With PET-OMAD-S (machine-learned potential), we obtain for GaAlAs2 (space group Pmm2, orthorhombic) a V/N of 23 Å³ per atom. Calculations on MoWB4 (space group R-3m, rhombohedral) (R-3m order with 0% unlike pairs) with DFT-r2SCAN yield a V/N of 9 Å³ per atom.